DFT results

pristine tungsten (110) substrate, Nb atom (in Cl2Nb; bonded to 2 Cl, and to 4 W of the surface) of reacted NbCl5 (split into Cl2Nb (on W) and 3 × Cl (on W)), adsorbed at an areal density of 0.88/nm² / PBEsol ΔSCF on r2SCAN+rVV10 geometries (remark: its lab check passed, but had no case like this; its calibration, in a metal, may not carry over; other products may be lower; less sure for a transition metal in a compound) / core-level Nb 3d5/2 binding energy (from the Fermi level, calibrated to one measured line) 203.24 eV